Computed values

orthorhombic Ta3NiB3 (space group Cmcm, no. 63) by a search for other structures (r2SCAN, from learned potentials' guesses) → energy of the lowest competing structure found in a search relative to this crystal 99 meV per atom